First-principles data

PBEsol run on NbRu2Co3 (P3m1) finished: density = 10.40 g/cm³, mean distance to the nearest neighbour = 2.499 Å, lattice constant a = 2.650 Å, lattice constant c = 12.40 Å, mean distance from the Nb site to its 12 nearest neighbours = 2.701 Å
PBE run on ordered Cd0.5Hg0.5WO4 (P2) (remark: doubtful) finished: electron effective mass = 1.42 electron masses
PBEsol run on LaScNb2O8 (I-4), uniaxial strain ∥ [001]: -1.5% (remark: doubtful) finished: electron effective mass = 6.14 electron masses
PET-OMat-S (machine-learned potential) run on Cd2AsCl, two-dimensional crystal finished: lowest optical phonon at the zone centre (negative if imaginary) = 32.84 cm⁻¹
PW91 run on In2AlAsSb2 (Cm) (remark: doubtful: the gap is so narrow that the bands may be crossed or inverted) finished: calculated smallest direct gap = 0.105 eV
PET-OMat-S (machine-learned potential) run on ordered Ge0.5Sn0.5SSe, two-dimensional crystal finished: formation energy = -0.25 eV per atom
PBEsol run on BiFeO3 (R3c), -1.5% biaxial strain in the (0001) plane (remark: not the ground state) finished: lattice constant a = 5.372 Å, lattice constant c = 13.59 Å, density = 9.178 g/cm³, mean distance to the nearest neighbour = 2.014 Å, shortest distance from Fe to its first shell of neighbours = 1.927 Å, longest distance from Fe to its first shell of neighbours = 1.967 Å; vs lab value: unstrained BiFeO3 (rhombohedral, R3c): a = 5.579, c = 13.872 Å (ceramic, traces of Bi2Fe4O9, XRD Rietveld refinement); unstrained BiFeO3 (perovskite, R3c): density = 8.331 g/cm³ (from unit-cell volume)
PBE0@PBE run on InAl3N4 (P3m1), at 10 GPa finished: calculated band gap = 3.41 eV